Relaxed structures from a DFT study of Co on C's site at the 90° Shockley partial in C (Fd-3m)

They can include metastable forms and reference structures, such as a clean host or a free molecule. Learned potentials proposed many of the starting structures, and made any amorphous part.

The defect in the dipole's cell (C575Co, charge -3), relaxed in r2SCAN:
576
Lattice="12.3639 -12.4029 0.0097 13.8274 12.4029 -0.0127 0 0 10.0687" pbc="T T T"
C 12.925 -10.568 0.022
C 14.336 -10.038 0.022
C 9.913 -8.519 0.013
C 14.276 -8.496 0.017
C 11.362 -7.991 0.015
C 15.697 -7.966 0.012
C 6.921 -6.465 0.009
C 11.339 -6.439 0.013
C 15.681 -6.445 0.011
C 8.395 -5.925 0.004
C 12.795 -5.927 0.014
C 17.117 -5.942 0.003
C 12.814 -4.382 0.014
C 17.126 -4.436 0.009
C 18.563 -3.966 0.014
C 5.401 -3.85 0.005
C 14.275 -3.879 0.014
C 9.895 -3.842 0.01
C 18.568 -2.485 0.012
C 22.795 -2.381 0.006
C 9.958 -2.287 0.013
C 14.342 -2.336 0.017
C 2.358 -1.815 0.02
C 11.474 -1.789 0.014
C 15.801 -1.846 0.017
C 15.931 -0.294 0.021
C 24.06 -0.272 0.003
C 2.197 -0.247 0.039
C 11.628 -0.243 0.025
C 22.567 0.219 0.012
C 0.711 0.265 0.024
C 13.113 0.259 0.016
C 17.686 1.705 0.015
C 13.258 1.805 0.014
C 22.361 1.779 0.008
C 4.835 1.892 0.011
C 9 1.931 0.021
C 19.298 2.196 0.007
C 14.751 2.309 0.014
C 23.805 2.333 0.004
C 10.433 2.379 0.011
C 10.487 3.906 0.006
C 14.822 3.855 0.01
C 11.935 4.399 0.006
C 16.31 4.356 0.01
C 20.763 4.351 -0.001
C 11.953 5.933 0.004
C 16.322 5.916 0.005
C 7.635 5.952 -0.006
C 13.399 6.444 0.003
C 17.792 6.438 0.003
C 9.073 6.453 0.005
C 9.059 7.973 0.005
C 13.377 7.987 0.001
C 17.767 8.006 0
C 10.484 8.49 -0.001
C 14.818 8.507 0.002
C 14.752 10.054 0.003
C 11.834 10.561 -0.003
C 17.404 0.149 0.051
C 4.982 0.316 0.051
C 8.777 0.448 0.179
C 7.275 0.458 0.847
C 6.948 1.945 1.142
C 7.661 -3.815 1.237
C 7.673 -2.234 1.208
C 5.481 4.458 1.234
C 10.75 -10.581 1.274
C 12.175 -10.05 1.277
C 12.108 -8.504 1.274
C 16.425 -8.472 1.265
C 9.156 -8.01 1.271
C 13.542 -7.984 1.274
C 9.135 -6.443 1.267
C 13.521 -6.444 1.273
C 17.838 -6.441 1.257
C 19.283 -5.953 1.265
C 6.181 -5.943 1.269
C 10.603 -5.921 1.272
C 14.962 -5.933 1.271
C 19.277 -4.453 1.27
C 6.169 -4.351 1.261
C 10.617 -4.364 1.272
C 14.979 -4.404 1.273
C 12.098 -3.86 1.275
C 16.422 -3.914 1.271
C 20.689 -3.908 1.273
C 16.474 -2.388 1.276
C 20.657 -2.353 1.274
C 3.128 -2.322 1.278
C 12.166 -2.314 1.278
C 17.908 -1.925 1.28
C 22.068 -1.864 1.263
C 4.589 -1.763 1.286
C 13.65 -1.811 1.277
C 9.262 -1.739 1.255
C 18.025 -0.399 1.286
C 13.78 -0.264 1.281
C 21.899 -0.336 1.255
C 4.438 -0.2 1.347
C 9.517 -0.189 1.317
Co 19.902 -0.075 1.326
C 15.259 0.232 1.278
C 2.894 0.292 1.309
C 10.973 0.284 1.291
C 24.742 0.253 1.26
C 20.033 1.75 1.269
C 11.104 1.833 1.274
C 15.446 1.777 1.274
C 2.715 1.854 1.274
C 12.569 2.33 1.273
C 16.99 2.261 1.273
C 21.554 2.27 1.261
C 4.102 2.402 1.264
C 8.329 2.477 1.251
C 17.04 3.823 1.268
C 21.518 3.841 1.26
C 12.639 3.873 1.267
C 8.348 3.963 1.258
C 18.539 4.322 1.266
C 9.785 4.432 1.261
C 14.107 4.378 1.266
C 9.795 5.947 1.26
C 14.126 5.925 1.263
C 18.537 5.914 1.261
C 15.588 6.438 1.262
C 11.232 6.451 1.259
C 11.213 7.98 1.256
C 15.564 7.993 1.26
C 12.641 8.501 1.257
C 17.02 8.525 1.26
C 12.579 10.044 1.254
C 13.996 10.571 1.258
C 13.855 12.142 1.26
C 7.372 -0.158 2.321
C 6.207 2.47 2.439
C 12.928 -10.567 2.536
C 14.338 -10.035 2.539
C 9.915 -8.519 2.53
C 14.277 -8.495 2.533
C 11.363 -7.991 2.532
C 15.7 -7.97 2.529
C 6.921 -6.465 2.528
C 11.34 -6.44 2.531
C 15.683 -6.446 2.528
C 8.393 -5.922 2.523
C 12.796 -5.927 2.532
C 17.119 -5.943 2.522
C 12.814 -4.382 2.533
C 17.127 -4.435 2.529
C 8.395 -4.339 2.515
C 18.566 -3.964 2.531
C 14.276 -3.879 2.533
C 5.432 -3.821 2.525
C 9.889 -3.835 2.531
C 18.569 -2.483 2.546
C 22.804 -2.387 2.515
C 9.941 -2.277 2.537
C 14.343 -2.336 2.535
C 5.389 -2.222 2.518
C 2.35 -1.817 2.532
C 11.466 -1.786 2.541
C 15.802 -1.846 2.534
C 7.02 -1.699 2.455
C 15.931 -0.294 2.535
C 24.07 -0.274 2.515
C 2.192 -0.246 2.543
C 17.408 0.152 2.514
C 22.573 0.216 2.483
C 0.716 0.265 2.528
C 13.107 0.26 2.548
C 17.689 1.705 2.534
C 13.257 1.806 2.534
C 22.363 1.779 2.509
C 4.81 1.941 2.53
C 8.969 1.88 2.52
C 19.305 2.187 2.54
C 14.751 2.309 2.53
C 23.808 2.333 2.517
C 10.419 2.356 2.528
C 19.276 3.8 2.541
C 10.479 3.895 2.521
C 14.823 3.856 2.525
C 6.203 3.966 2.474
C 11.932 4.392 2.522
C 16.312 4.358 2.523
C 20.765 4.35 2.522
C 7.633 4.457 2.509
C 11.951 5.928 2.518
C 16.324 5.92 2.52
C 7.637 5.957 2.515
C 13.399 6.441 2.519
C 17.799 6.444 2.518
C 9.075 6.455 2.513
C 9.063 7.973 2.515
C 13.377 7.984 2.516
C 17.778 8.022 2.516
C 10.488 8.487 2.512
C 14.817 8.505 2.517
C 14.75 10.052 2.516
C 11.841 10.559 2.509
C 11.618 -0.241 2.558
C 8.824 0.319 2.558
C 19.937 -1.916 2.65
C 5.032 0.444 2.702
C 19.604 -0.477 3.1
C 6.522 0.453 3.381
C 18.13 -0.456 3.678
C 21.976 -0.313 3.742
C 6.851 1.933 3.674
C 10.754 -10.585 3.791
C 12.177 -10.051 3.794
C 12.109 -8.505 3.792
C 16.424 -8.466 3.792
C 9.162 -8.007 3.789
C 13.543 -7.983 3.792
C 9.138 -6.442 3.785
C 13.522 -6.443 3.791
C 17.842 -6.441 3.776
C 6.179 -5.941 3.785
C 10.605 -5.921 3.788
C 14.965 -5.931 3.789
C 19.284 -5.949 3.785
C 6.169 -4.353 3.781
C 10.619 -4.364 3.789
C 14.983 -4.401 3.791
C 19.288 -4.449 3.791
C 20.725 -3.958 3.797
C 12.101 -3.86 3.791
C 16.427 -3.91 3.79
C 7.656 -3.815 3.773
C 20.716 -2.459 3.817
C 16.476 -2.387 3.796
C 3.119 -2.331 3.784
C 12.171 -2.315 3.795
C 7.665 -2.23 3.756
C 17.902 -1.941 3.787
C 22.093 -1.889 3.77
C 4.557 -1.764 3.782
C 13.658 -1.809 3.795
C 9.223 -1.74 3.816
C 13.796 -0.263 3.801
C 4.289 -0.193 3.845
C 15.281 0.236 3.793
C 24.762 0.249 3.772
C 2.844 0.286 3.812
C 10.924 0.29 3.828
C 20.149 1.716 3.835
C 11.095 1.834 3.794
C 15.449 1.781 3.788
C 2.71 1.858 3.791
C 12.568 2.329 3.79
C 16.98 2.271 3.778
C 21.598 2.292 3.788
C 4.102 2.418 3.791
C 8.293 2.396 3.761
C 17.036 3.831 3.781
C 21.531 3.848 3.78
C 8.331 3.925 3.767
C 12.639 3.873 3.784
C 18.533 4.342 3.782
C 9.777 4.412 3.773
C 14.108 4.377 3.783
C 5.485 4.454 3.755
C 9.792 5.933 3.771
C 14.126 5.924 3.779
C 18.533 5.922 3.779
C 11.234 6.44 3.773
C 15.587 6.436 3.778
C 11.218 7.967 3.769
C 15.563 7.99 3.776
C 12.645 8.496 3.772
C 17.015 8.521 3.774
C 12.587 10.039 3.769
C 14.004 10.569 3.774
C 13.871 12.141 3.774
C 9.37 -0.193 3.865
C 20.524 0.158 3.979
C 6.429 -0.178 4.835
C 9.914 -8.523 5.049
C 15.701 -7.962 5.048
C 6.921 -6.465 5.046
C 11.339 -6.439 5.049
C 15.687 -6.436 5.046
C 8.394 -5.927 5.04
C 12.797 -5.925 5.049
C 17.128 -5.93 5.039
C 17.144 -4.412 5.045
C 8.399 -4.349 5.031
C 5.4 -3.849 5.04
C 9.895 -3.842 5.045
C 22.825 -2.415 5.029
C 5.341 -2.293 5.032
C 9.958 -2.287 5.049
C 15.821 -1.836 5.049
C 6.795 -1.725 4.967
C 15.991 -0.289 5.03
C 24.095 -0.283 5.025
C 17.524 0.18 5.003
C 22.652 0.188 4.993
C 17.7 1.728 5.018
C 22.382 1.756 5.04
C 4.835 1.891 5.045
C 19.274 2.23 5.041
C 14.756 2.308 5.048
C 23.815 2.328 5.042
C 6.209 2.45 4.971
C 10.433 2.379 5.044
C 19.27 3.811 5.037
C 10.488 3.905 5.039
C 14.824 3.855 5.044
C 6.199 3.955 5.003
C 20.761 4.348 5.036
C 7.632 4.444 5.023
C 11.936 4.398 5.04
C 16.31 4.355 5.041
C 7.638 5.946 5.028
C 11.955 5.93 5.036
C 16.322 5.916 5.039
C 9.083 6.431 5.032
C 13.401 6.442 5.036
C 17.79 6.441 5.037
C 9.078 7.932 5.035
C 13.38 7.984 5.034
C 17.766 8.007 5.034
C 10.501 8.465 5.025
C 14.819 8.505 5.035
C 14.754 10.052 5.036
C 11.855 10.546 5.025
C 12.929 -10.568 5.057
C 14.338 -10.037 5.057
C 14.279 -8.493 5.051
C 11.364 -7.992 5.051
C 12.817 -4.379 5.05
C 14.281 -3.873 5.05
C 18.591 -3.928 5.051
C 18.632 -2.402 5.058
C 14.351 -2.329 5.053
C 20.085 -1.945 5.102
C 2.359 -1.815 5.054
C 11.475 -1.789 5.051
C 2.199 -0.247 5.075
C 11.631 -0.243 5.064
C 0.716 0.264 5.06
C 4.982 0.316 5.085
C 13.122 0.26 5.056
C 13.262 1.806 5.051
C 9 1.93 5.056
C 8.776 0.448 5.213
C 20.425 -0.451 5.325
C 7.275 0.458 5.881
C 7.673 -2.233 6.242
C 21.893 -0.447 6.159
C 6.948 1.944 6.177
C 10.756 -10.585 6.309
C 12.179 -10.051 6.312
C 12.11 -8.504 6.309
C 16.426 -8.471 6.299
C 9.15 -8.027 6.305
C 13.545 -7.981 6.309
C 9.129 -6.45 6.302
C 13.525 -6.439 6.307
C 17.84 -6.441 6.29
C 19.282 -5.956 6.298
C 6.18 -5.939 6.303
C 10.602 -5.925 6.306
C 14.97 -5.925 6.305
C 19.288 -4.457 6.304
C 10.616 -4.365 6.307
C 14.991 -4.39 6.306
C 6.168 -4.349 6.295
C 20.727 -3.991 6.308
C 12.1 -3.86 6.309
C 16.444 -3.891 6.304
C 7.66 -3.814 6.271
C 20.729 -2.52 6.32
C 16.509 -2.351 6.306
C 3.128 -2.322 6.313
C 12.17 -2.312 6.312
C 17.965 -1.872 6.31
C 22.113 -1.943 6.286
C 4.588 -1.762 6.321
C 13.661 -1.808 6.311
C 9.262 -1.739 6.29
C 13.81 -0.264 6.314
C 18.135 -0.318 6.297
C 15.324 0.238 6.31
C 19.602 0.151 6.345
C 24.747 0.247 6.295
C 2.894 0.291 6.345
C 10.974 0.284 6.326
C 19.922 1.693 6.318
C 11.105 1.834 6.309
C 15.464 1.778 6.306
C 2.715 1.854 6.309
C 21.545 2.208 6.296
C 12.572 2.331 6.308
C 16.996 2.262 6.306
C 4.102 2.402 6.298
C 8.329 2.476 6.285
C 17.04 3.826 6.301
C 21.499 3.813 6.292
C 12.64 3.873 6.301
C 8.348 3.96 6.293
C 18.534 4.338 6.3
C 9.788 4.426 6.296
C 14.108 4.378 6.301
C 5.482 4.457 6.268
C 9.801 5.934 6.295
C 14.126 5.924 6.298
C 18.534 5.922 6.295
C 11.237 6.444 6.295
C 15.588 6.438 6.297
C 11.221 7.97 6.293
C 15.564 7.993 6.296
C 12.646 8.496 6.293
C 17.019 8.526 6.295
C 12.586 10.037 6.29
C 14 10.568 6.294
C 13.857 12.14 6.297
C 4.437 -0.2 6.383
C 9.517 -0.189 6.352
C 7.372 -0.158 7.356
C 8.394 -4.34 7.549
C 7.02 -1.698 7.489
C 20.109 -0.499 7.497
C 24.048 -0.282 7.538
C 22.549 0.199 7.517
C 22.359 1.758 7.539
C 23.805 2.323 7.547
C 6.207 2.469 7.473
C 6.203 3.964 7.508
C 7.633 4.454 7.542
C 7.638 5.951 7.55
C 11.844 10.553 7.548
C 12.927 -10.568 7.572
C 14.338 -10.036 7.574
C 9.91 -8.526 7.563
C 14.278 -8.495 7.567
C 11.362 -7.994 7.565
C 15.7 -7.969 7.563
C 6.92 -6.466 7.56
C 11.339 -6.441 7.564
C 15.686 -6.443 7.561
C 8.391 -5.924 7.556
C 12.797 -5.926 7.565
C 17.122 -5.938 7.554
C 12.817 -4.38 7.565
C 17.136 -4.425 7.559
C 14.283 -3.873 7.565
C 18.573 -3.945 7.559
C 5.431 -3.82 7.56
C 9.889 -3.836 7.565
C 18.604 -2.44 7.567
C 22.815 -2.396 7.56
C 9.942 -2.277 7.571
C 14.354 -2.329 7.566
C 5.389 -2.222 7.553
C 20.03 -1.948 7.552
C 2.349 -1.817 7.568
C 11.468 -1.785 7.574
C 15.825 -1.834 7.568
C 15.998 -0.289 7.586
C 2.189 -0.247 7.58
C 11.622 -0.242 7.588
C 17.535 0.183 7.615
C 0.71 0.264 7.566
C 8.824 0.319 7.593
C 13.119 0.261 7.577
C 17.7 1.73 7.594
C 13.263 1.806 7.566
C 4.81 1.94 7.564
C 8.969 1.88 7.555
C 19.269 2.236 7.58
C 14.758 2.308 7.565
C 10.419 2.356 7.563
C 19.269 3.813 7.565
C 10.48 3.894 7.558
C 14.825 3.856 7.56
C 20.76 4.347 7.553
C 11.932 4.392 7.559
C 16.312 4.356 7.56
C 11.952 5.928 7.556
C 16.324 5.92 7.555
C 9.082 6.435 7.555
C 13.399 6.441 7.556
C 17.797 6.448 7.553
C 9.076 7.935 7.557
C 13.377 7.984 7.554
C 17.777 8.024 7.551
C 10.494 8.475 7.555
C 14.816 8.504 7.554
C 14.749 10.051 7.553
C 5.031 0.444 7.737
C 6.522 0.453 8.415
C 20.463 0.16 8.698
C 6.851 1.933 8.708
C 10.744 -10.586 8.825
C 12.172 -10.053 8.828
C 12.106 -8.506 8.825
C 16.423 -8.467 8.826
C 9.16 -8.009 8.82
C 13.542 -7.985 8.825
C 9.136 -6.443 8.817
C 13.521 -6.444 8.823
C 17.84 -6.443 8.808
C 19.282 -5.951 8.814
C 6.179 -5.941 8.819
C 10.604 -5.922 8.821
C 14.963 -5.932 8.821
C 19.282 -4.452 8.818
C 6.169 -4.353 8.815
C 10.619 -4.365 8.821
C 14.982 -4.402 8.822
C 20.717 -3.956 8.816
C 12.101 -3.86 8.823
C 16.425 -3.912 8.82
C 7.656 -3.815 8.807
C 20.697 -2.459 8.804
C 16.476 -2.386 8.824
C 3.118 -2.331 8.819
C 12.172 -2.315 8.826
C 7.665 -2.23 8.79
C 17.904 -1.944 8.839
C 22.071 -1.875 8.815
C 4.556 -1.764 8.817
C 13.66 -1.809 8.825
C 9.223 -1.74 8.849
C 13.8 -0.262 8.826
C 21.933 -0.304 8.813
C 15.286 0.236 8.828
C 2.843 0.285 8.847
C 24.731 0.251 8.811
C 20.129 1.715 8.792
C 11.096 1.834 8.828
C 15.451 1.781 8.826
C 2.709 1.857 8.826
C 12.569 2.328 8.823
C 16.98 2.27 8.834
C 21.586 2.288 8.806
C 4.101 2.417 8.824
C 8.293 2.396 8.796
C 17.035 3.831 8.822
C 21.527 3.846 8.808
C 8.33 3.925 8.802
C 12.639 3.873 8.818
C 18.532 4.344 8.817
C 9.776 4.413 8.814
C 14.108 4.377 8.818
C 5.484 4.453 8.787
C 9.791 5.934 8.815
C 14.126 5.924 8.815
C 18.532 5.923 8.812
C 11.231 6.443 8.814
C 15.587 6.436 8.814
C 11.214 7.973 8.813
C 15.562 7.99 8.811
C 12.641 8.499 8.812
C 17.015 8.521 8.81
C 12.58 10.044 8.81
C 13.998 10.571 8.812
C 13.856 12.141 8.811
C 4.288 -0.193 8.879
C 9.37 -0.194 8.897
C 10.925 0.29 8.859
C 18.133 -0.457 8.965
C 19.617 -0.463 9.657
C 6.43 -0.178 9.869
C 19.938 -1.924 9.995
C 6.796 -1.725 10.001
C 6.209 2.451 10.005
C 6.198 3.956 10.037
C 8.4 -4.349 10.065
C 5.342 -2.294 10.066
C 19.273 3.802 10.061
C 7.632 4.448 10.058
